crystal	case	theory	remark	trap energy E_T − E_V for the +6/+3 transition, with respect to the a-In₂O₃ valence band [eV]
V_O with 2 N substituting for 2 adjacent O, near the amorphous HfO₂/amorphous In₂O₃ interface	at a depth of 2.0 Å in amorphous HfO₂ from interface 1	TASK	one site in one model; the defect moves or rebonds away from this site; a nearby site is lower; a lower state of another sort isn't counted; includes a wider rearrangement of the stack; an unsure charge correction; the same calculation in HSE06 missed its lab check	1.03